## Y2NiGaSi5 [Amm2], (1 1 3)-oriented surface, ISPIN = 1
r2SCAN meta-GGA results
surface energy γ: 1.1 J m⁻²

## TbNi3Cu2 [P6/mmm], (21-30) surface, no spin
r2SCAN meta-GGA results
surface energy γ: 2.0 J m⁻²

## Pd13B2 [P-1], (0 1 0)-oriented surface
RPBE results
surface energy γ: 1.2 J m⁻²

## Cu3Au-type ScIr3, (2 2 1)-oriented surface
r2SCAN meta-GGA results
surface energy γ: 2.3 J m⁻²

## Y3Fe2Ru4 [P-1], (102) surface
r²SCAN+rVV10 results
surface energy γ: 2.2 J m⁻²

## Sr2Ca2Al15 [R-3m], (01-12) surface
r2SCAN meta-GGA results
surface energy γ: 0.6 J m⁻²

## C6O2F4 [P21/c], (1 0 -1)-oriented surface
r²SCAN+rVV10 results
surface energy γ: 0.1 J m⁻²

## Ba2Zn(PO4)2 [P21/c], (1 0 0)-oriented surface
r2SCAN meta-GGA results
surface energy γ: 0.4 J m⁻²

## Pb2O3 [P21/c], (1 0 -1)-oriented surface
r2SCAN meta-GGA results
surface energy γ: 0.5 J m⁻²

## BiInS3 [P21/m], (1 0 1)-oriented surface
r²SCAN+rVV10 results
surface energy γ: 0.4 J m⁻²

## Hf7N [R-3], (0001)-oriented surface
r2SCAN meta-GGA results
surface energy γ: 1.9 J m⁻²

## Cs3AcF6 [P21/c], (0 1 0)-oriented surface
r2SCAN meta-GGA results
surface energy γ: 0.2 J m⁻²